Calculations on beta-Ga2O3 (C2/m) containing 3.2×10²¹ rhenium atoms per cubic centimeter in place of 8.33% of its gallium atoms (periodically repeated neutral dopants, site with 6 O neighbors, r2SCAN lattice constants of the pristine host, no SOC) with TASK on r2SCAN geometries (remark: not checked against measurements) yield a theoretical second-lowest majority-spin in-gap impurity band, mean energy above the VBM of 3.27 eV, a theoretical lower edge of the second-lowest majority-spin in-gap impurity band relative to the valence band maximum of 3.14 eV, a theoretical upper band edge of the second-lowest majority-spin defect band in the gap, relative to the valence band top of 3.37 eV, a filling of the second-lowest majority-spin impurity band in the gap of 100 %, a share on Re of the second-lowest majority-spin impurity band in the gap of 82 % and a weight of the second-lowest majority-spin in-gap impurity band on the atoms neighboring Re of 10 %.
With LAK on r2SCAN geometries, we obtain for rutile GeO2 (P42/mnm) with Mo/(Mo+Ge) = 4.17% (1.5×10²¹ cm⁻³) (neutral dopants on a regular lattice, r2SCAN cell of the dopant-free crystal, SOC off) (remark: not checked against measurements) a theoretical second-lowest majority-spin in-gap impurity band, mean energy above the VBM of 1.93 eV, a theoretical lower edge of the second-lowest majority-spin in-gap impurity band relative to the valence band maximum of 1.91 eV, a theoretical upper band edge of the second-lowest majority-spin defect band in the gap, relative to the valence band top of 1.96 eV, a filling of the second-lowest majority-spin impurity band in the gap of 100 %, a share on Mo of the second-lowest majority-spin impurity band in the gap of 70 % and a weight of the second-lowest majority-spin in-gap impurity band on the atoms neighboring Mo of 22 %.
Calculations on InAlP2 (P-4m2) with C on 12.5% of the Al sites (1.4×10²¹ cm⁻³) (ordered alloy, periodic array of neutral dopants, at the undoped r2SCAN lattice, site symmetry m, no spin-orbit coupling) with TASK on r2SCAN geometries (remark: not checked against measurements; another form is close in energy, and other methods may prefer it; the valence band edge is ill-defined) yield a theoretical second-lowest majority-spin in-gap impurity band, mean energy above the VBM of 2.23 eV, a theoretical lower edge of the second-lowest majority-spin in-gap impurity band relative to the valence band maximum of 1.93 eV, a theoretical upper band edge of the second-lowest majority-spin defect band in the gap, relative to the valence band top of 2.43 eV, a filling of the second-lowest majority-spin impurity band in the gap of 0.0 %, a share on C of the second-lowest majority-spin impurity band in the gap of 15 % and a weight of the second-lowest majority-spin in-gap impurity band on the atoms neighboring C of 34 %.
Calculations on Sb-site-doped AlSb (F-43m) with 2.7×10²⁰ O atoms per cm³ (1.56% of that sublattice) (periodic neutral doping, host r2SCAN-rVV10 lattice, site symmetry 3m, without spin-orbit coupling) with TASK on r2SCAN geometries (remark: not checked against measurements) yield a theoretical second-lowest majority-spin in-gap impurity band, mean energy above the VBM of 1.88 eV, a theoretical lower edge of the second-lowest majority-spin in-gap impurity band relative to the valence band maximum of 1.65 eV, a theoretical upper band edge of the second-lowest majority-spin defect band in the gap, relative to the valence band top of 2.05 eV, a filling of the second-lowest majority-spin impurity band in the gap of 0.0 %, a share on O of the second-lowest majority-spin impurity band in the gap of 5 % and a weight of the second-lowest majority-spin in-gap impurity band on the atoms neighboring O of 26 %.
Calculations on InAlP2 (P-4m2) with O on 6.25% of the P sites (1.4×10²¹ cm⁻³) (ordered alloy, periodic array of neutral dopants, at the undoped r2SCAN lattice, no spin-orbit coupling) with r2SCAN meta-GGA (remark: not checked against measurements) yield a theoretical second-lowest majority-spin in-gap impurity band, mean energy above the VBM of 2.03 eV, a theoretical lower edge of the second-lowest majority-spin in-gap impurity band relative to the valence band maximum of 1.90 eV, a theoretical upper band edge of the second-lowest majority-spin defect band in the gap, relative to the valence band top of 2.25 eV, a filling of the second-lowest majority-spin impurity band in the gap of 0.0 %, a share on O of the second-lowest majority-spin impurity band in the gap of 3 % and a weight of the second-lowest majority-spin in-gap impurity band on the atoms neighboring O of 50 %.